Computed values

transition-state theory with Eckart tunneling on r²SCAN-D4//ωB97X-D3(BJ) predicts that the gas-phase silylation reaction Nb(CH3O)5 + SiH4 → Nb(CH3O)4(SiH3) + CH3OH (remark: not checked against measurements) has a log10 of the rate constant in cm³ molecule⁻¹ s⁻¹ (100 °C, high-pressure limit) of -30.1, a log10 of the rate constant in cm³ molecule⁻¹ s⁻¹ (200 °C, high-pressure limit) of -26.6, a log10 of the rate constant in cm³ molecule⁻¹ s⁻¹ (300 °C, high-pressure limit) of -24.2 and a log10 of the rate constant in cm³ molecule⁻¹ s⁻¹ (400 °C, high-pressure limit) of -22.5.
transition-state theory with Eckart tunneling on PW6B95-D3(BJ)//ωB97X-D3(BJ) predicts that the gas-phase protolysis MoF5 + HI → MoF4I + HF (remark: the same calculation in ωB97M-V missed its lab check on rates) has a log10 of the rate constant in cm³ molecule⁻¹ s⁻¹ (100 °C, high-pressure limit) of -15.8, a log10 of the rate constant in cm³ molecule⁻¹ s⁻¹ (200 °C, high-pressure limit) of -15.3, a log10 of the rate constant in cm³ molecule⁻¹ s⁻¹ (300 °C, high-pressure limit) of -14.9 and a log10 of the rate constant in cm³ molecule⁻¹ s⁻¹ (400 °C, high-pressure limit) of -14.7.
transition-state theory with Eckart tunneling on PBE0-D3(BJ)//ωB97X-D3(BJ) predicts that the gas-phase formation of Ta(HCOO)F4 and HF from TaF5 and HCOOH by protonolysis (remark: the same calculation in ωB97M-V missed its lab check on rates; overstated, as the saddle lies below the reactants) has a log10 of the rate constant in cm³ molecule⁻¹ s⁻¹ (100 °C, high-pressure limit) of -14.8, a log10 of the rate constant in cm³ molecule⁻¹ s⁻¹ (200 °C, high-pressure limit) of -14.8, a log10 of the rate constant in cm³ molecule⁻¹ s⁻¹ (300 °C, high-pressure limit) of -14.7 and a log10 of the rate constant in cm³ molecule⁻¹ s⁻¹ (400 °C, high-pressure limit) of -14.6.
transition-state theory with Eckart tunneling on PBE0-D3(BJ)//ωB97X-D3(BJ) gives the gas-phase reaction Hf(CH3O)3Cp + HOSiH2OSiH2OH → Hf(OSiH2OSiH2OH)(CH3O)2Cp + CH3OH (path: direct proton transfer from the second OH; second reactant: a molecular model of a pair of neighbouring silanols; surface modeled: silica) (remark: not checked against measurements; overstated, as the saddle lies below the reactants) a log10 of the rate constant in cm³ molecule⁻¹ s⁻¹ (100 °C, high-pressure limit) of -12.2, a log10 of the rate constant in cm³ molecule⁻¹ s⁻¹ (200 °C, high-pressure limit) of -13.5, a log10 of the rate constant in cm³ molecule⁻¹ s⁻¹ (300 °C, high-pressure limit) of -14.4 and a log10 of the rate constant in cm³ molecule⁻¹ s⁻¹ (400 °C, high-pressure limit) of -14.9.
transition-state theory with Eckart tunneling on ωB97M-V//ωB97X-D3(BJ) predicts that the metathesis reaction GaF3 + AlH3 → GaHF2 + AlH2F in the gas phase (remark: not checked against measurements; in ωB97M-V at 300 °C it's limited by collisions, so only an upper bound; overstated, as the saddle lies below the reactants; the pair may be trapped as a complex) has a log10 of the rate constant in cm³ molecule⁻¹ s⁻¹ (100 °C, high-pressure limit) of -9.3, a log10 of the rate constant in cm³ molecule⁻¹ s⁻¹ (200 °C, high-pressure limit) of -9.3, a log10 of the rate constant in cm³ molecule⁻¹ s⁻¹ (300 °C, high-pressure limit) of -9.3 and a log10 of the rate constant in cm³ molecule⁻¹ s⁻¹ (400 °C, high-pressure limit) of -9.2.
transition-state theory with Eckart tunneling on r²SCAN-D4//ωB97X-D3(BJ) predicts that the gas-phase reaction RuCp2 + C6H5OH → Ru(OC6H5)Cp + CpH (second reactant: a molecular model of a phenolic hydroxyl; surface modeled: an oxidised carbon mask, or a resist) (remark: not checked against measurements) has a log10 of the rate constant in cm³ molecule⁻¹ s⁻¹ (100 °C, high-pressure limit) of -37.8, a log10 of the rate constant in cm³ molecule⁻¹ s⁻¹ (200 °C, high-pressure limit) of -31.8, a log10 of the rate constant in cm³ molecule⁻¹ s⁻¹ (300 °C, high-pressure limit) of -28.6 and a log10 of the rate constant in cm³ molecule⁻¹ s⁻¹ (400 °C, high-pressure limit) of -26.5.
transition-state theory with Eckart tunneling on r²SCAN-D4//ωB97X-D3(BJ) predicts that the gas-phase silylation reaction BCl3 + Si2H6 → BCl2SiH3 + SiH3Cl (remark: not checked against measurements) has a log10 of the rate constant in cm³ molecule⁻¹ s⁻¹ (100 °C, high-pressure limit) of -36.4, a log10 of the rate constant in cm³ molecule⁻¹ s⁻¹ (200 °C, high-pressure limit) of -31.7, a log10 of the rate constant in cm³ molecule⁻¹ s⁻¹ (300 °C, high-pressure limit) of -28.7 and a log10 of the rate constant in cm³ molecule⁻¹ s⁻¹ (400 °C, high-pressure limit) of -26.5.
transition-state theory with Eckart tunneling on PW6B95-D3(BJ)//ωB97X-D3(BJ) predicts that the gas-phase addition of CH3OH to rhodium mono(acetylacetonate) producing RhH(CH3O)(acac) (acac: acetylacetonate) (remark: the same calculation in ωB97M-V missed its lab check on rates; a ground state's spin is unsure; needs a change of spin, so may be far slower; may be far slower at low pressure) has a log10 of the rate constant in cm³ molecule⁻¹ s⁻¹ (100 °C, singlet path, high-pressure limit) of -13.7, a log10 of the rate constant in cm³ molecule⁻¹ s⁻¹ (200 °C, singlet path, high-pressure limit) of -14.0, a log10 of the rate constant in cm³ molecule⁻¹ s⁻¹ (300 °C, singlet path, high-pressure limit) of -14.3 and a log10 of the rate constant in cm³ molecule⁻¹ s⁻¹ (400 °C, singlet path, high-pressure limit) of -14.4.
transition-state theory with Eckart tunneling on r²SCAN-D4//ωB97X-D3(BJ) gives the gas-phase ligand exchange HfF4 + SiH2Cl2 → HfHF3 + SiHCl2F (remark: not checked against measurements) a log10 of the rate constant in cm³ molecule⁻¹ s⁻¹ (100 °C, high-pressure limit) of -23.9, a log10 of the rate constant in cm³ molecule⁻¹ s⁻¹ (200 °C, high-pressure limit) of -22.0, a log10 of the rate constant in cm³ molecule⁻¹ s⁻¹ (300 °C, high-pressure limit) of -20.7 and a log10 of the rate constant in cm³ molecule⁻¹ s⁻¹ (400 °C, high-pressure limit) of -19.8.
transition-state theory with Eckart tunneling on ωB97M-V//ωB97X-D3(BJ) gives the metathesis reaction SiHCl3 + Al(CH3)3 → SiCl3CH3 + AlH(CH3)2 in the gas phase (remark: not checked against measurements) a log10 of the rate constant in cm³ molecule⁻¹ s⁻¹ (100 °C, high-pressure limit) of -27.3, a log10 of the rate constant in cm³ molecule⁻¹ s⁻¹ (200 °C, high-pressure limit) of -24.8, a log10 of the rate constant in cm³ molecule⁻¹ s⁻¹ (300 °C, high-pressure limit) of -23.1 and a log10 of the rate constant in cm³ molecule⁻¹ s⁻¹ (400 °C, high-pressure limit) of -21.9.
transition-state theory with Eckart tunneling on PBE0-D3(BJ)//ωB97X-D3(BJ) gives the gas-phase reaction MoOF4 + Si(NH2)4 → MoO(NHSi(NH2)3)F3 + HF (second reactant: a molecular model of an amino group; surface modeled: silicon nitride) (remark: not checked against measurements; part of the path wasn't followed, so the barrier may be higher) a log10 of the rate constant in cm³ molecule⁻¹ s⁻¹ (100 °C, high-pressure limit) of -16.2, a log10 of the rate constant in cm³ molecule⁻¹ s⁻¹ (200 °C, high-pressure limit) of -15.8, a log10 of the rate constant in cm³ molecule⁻¹ s⁻¹ (300 °C, high-pressure limit) of -15.5 and a log10 of the rate constant in cm³ molecule⁻¹ s⁻¹ (400 °C, high-pressure limit) of -15.2.
transition-state theory with Eckart tunneling on PBE0-D3(BJ)//ωB97X-D3(BJ) gives the gas-phase ligand-exchange reaction Co(CH2CHCH2)(CO)3 + SiH3N(CH3)2 → Co(N(CH3)2)(CO)3 + SiH3CH2CHCH2 (remark: not checked against measurements; needs a change of spin, so may be far slower) a log10 of the rate constant in cm³ molecule⁻¹ s⁻¹ (100 °C, triplet path, high-pressure limit) of -40.0, a log10 of the rate constant in cm³ molecule⁻¹ s⁻¹ (200 °C, triplet path, high-pressure limit) of -34.6, a log10 of the rate constant in cm³ molecule⁻¹ s⁻¹ (300 °C, triplet path, high-pressure limit) of -31.0 and a log10 of the rate constant in cm³ molecule⁻¹ s⁻¹ (400 °C, triplet path, high-pressure limit) of -28.5.
transition-state theory with Eckart tunneling on PW6B95-D3(BJ)//ωB97X-D3(BJ) gives the gas-phase reaction Ru(EtCp)(dmpd) + Si(OH)4 → Ru(OSi(OH)3)(dmpd) + EtCpH (second reactant: a molecular model of a silanol, in a model with no Si-H; surface modeled: silica; EtCpH: 1-ethylcyclopentadiene, dmpd: 2,4-dimethylpentadienyl) (remark: not checked against measurements; part of the path wasn't followed, so the barrier may be higher) a log10 of the rate constant in cm³ molecule⁻¹ s⁻¹ (100 °C, high-pressure limit) of -37.1, a log10 of the rate constant in cm³ molecule⁻¹ s⁻¹ (200 °C, high-pressure limit) of -32.7, a log10 of the rate constant in cm³ molecule⁻¹ s⁻¹ (300 °C, high-pressure limit) of -29.8 and a log10 of the rate constant in cm³ molecule⁻¹ s⁻¹ (400 °C, high-pressure limit) of -27.7.
transition-state theory with Eckart tunneling on r²SCAN-D4//ωB97X-D3(BJ) predicts that the gas-phase ligand exchange Ni(CH2CHCH2)Cp + Si2H6 → NiHCp + CH2CHCH2SiH2SiH3 (remark: not checked against measurements; part of the path wasn't followed, so the barrier may be higher; needs a change of spin, so may be far slower) has a log10 of the rate constant in cm³ molecule⁻¹ s⁻¹ (100 °C, singlet path, high-pressure limit) of -28.4, a log10 of the rate constant in cm³ molecule⁻¹ s⁻¹ (200 °C, singlet path, high-pressure limit) of -25.4, a log10 of the rate constant in cm³ molecule⁻¹ s⁻¹ (300 °C, singlet path, high-pressure limit) of -23.5 and a log10 of the rate constant in cm³ molecule⁻¹ s⁻¹ (400 °C, singlet path, high-pressure limit) of -22.1.
transition-state theory with Eckart tunneling on ωB97M-V//ωB97X-D3(BJ) predicts that the gas-phase reaction Si(CH3)3(OCH3) + Si(NH2)4 → Si(CH3)3(NHSi(NH2)3) + CH3OH (second reactant: a molecular model of an amino group; surface modeled: silicon nitride) (remark: not checked against measurements) has a log10 of the rate constant in cm³ molecule⁻¹ s⁻¹ (100 °C, high-pressure limit) of -34.8, a log10 of the rate constant in cm³ molecule⁻¹ s⁻¹ (200 °C, high-pressure limit) of -30.8, a log10 of the rate constant in cm³ molecule⁻¹ s⁻¹ (300 °C, high-pressure limit) of -28.1 and a log10 of the rate constant in cm³ molecule⁻¹ s⁻¹ (400 °C, high-pressure limit) of -26.3.
transition-state theory with Eckart tunneling on PBE0-D3(BJ)//ωB97X-D3(BJ) predicts that the gas-phase reaction MoCl5 + Si(OH)(NH2)3 → Mo(OSi(NH2)3)Cl4 + HCl (second reactant: a molecular model of a silanol on nitride; surface modeled: silicon nitride) (remark: not checked against measurements; overstated, as the saddle lies below the reactants) has a log10 of the rate constant in cm³ molecule⁻¹ s⁻¹ (100 °C, high-pressure limit) of -13.4, a log10 of the rate constant in cm³ molecule⁻¹ s⁻¹ (200 °C, high-pressure limit) of -13.9, a log10 of the rate constant in cm³ molecule⁻¹ s⁻¹ (300 °C, high-pressure limit) of -14.2 and a log10 of the rate constant in cm³ molecule⁻¹ s⁻¹ (400 °C, high-pressure limit) of -14.4.